Calculated properties

r2SCAN+rVV10 run on Ba2CuGa (R3m) finished: volume = 37.9 Å³/atom
r2SCAN+U run on Bi6FeP2O14F2 (C2/c) finished: net magnetic moment = 0.00 μB/atom